We ran r2SCAN+rVV10 on MgBe12C5N2 [R-3m] and found that its bulk modulus B0 is 203 GPa.
We ran r²SCAN on As1 Hf3 N3 [P-31m, trigonal] and found that its bulk modulus B0 is 149 GPa.
We ran r2SCAN+rVV10 on Ba1 Ga6 Pd1 [P4/mmm, tetragonal] and found that its bulk modulus B0 is 72 GPa.
We ran r2SCAN+rVV10 on Os1 S1 Sb1 [P21, monoclinic] and found that its bulk modulus B0 is 157 GPa.